DFT results

r²SCAN+rVV10 gives FrNb3O6 in R-3 a density of 5.74 g/cm3 and an energy relative to competing phases of 77 meV per atom.
DFT (r2SCAN) predicts that hexagonal HfZnN2 in P63mc has a computed direct band gap of 2.96 eV.
RPBE predicts that orthorhombic Mg15ScLi2Ge9(331) in F222 has a nitrogen adsorption energy calculated with the RPBE functional of 0.09 eV.
r²SCAN+rVV10 predicts that KPb5ScO12 in Cm has a B_0 of 68 GPa.